Simulation summary

At the HSEsol level, tetragonal Cd1 Mg1 S2 [P4/mmm] (remark: without LO-TO splitting) shows a maximum zone-center phonon frequency (no LO-TO splitting) of 283 1/cm.
At the DFT (LDA) level, tetragonal Au2 Ba1 Ga2 [I4/mmm] (remark: without LO-TO splitting) shows a maximum zone-center phonon frequency (no LO-TO splitting) of 178 1/cm.
According to DFT-PBEsol, tetragonal Ge1 Si3 Ta1 W1 [P4mm] (remark: without LO-TO splitting) has a maximum zone-center phonon frequency (no LO-TO splitting) of 385 1/cm.
According to r2SCAN+D3(BJ), tetragonal Cu2 Mg1 S4 Si1 [I-42m] (+2.25% (001) biaxial strain, out-of-plane dimension fixed) (remark: without LO-TO splitting) has a maximum zone-center phonon frequency (no LO-TO splitting) of 485 1/cm.